ZrPtAl in P63/mmc by HSE06 -> electronic density of states near the Fermi level (within about 0.2 eV) 0.457 states/eV per atom
PdSn2 in Fm-3m by PBEsol -> electronic density of states near the Fermi level (within about 0.2 eV) 0.389 states/eV per atom, Fermi velocity averaged over the Fermi surface 9.596 10⁵ m/s, modulus of rigidity (Hill average) 22.74 GPa, Young's modulus E in the Hill approximation 63.10 GPa, second-order elastic constant C11 127.2 GPa, second-order elastic constant C12 76.26 GPa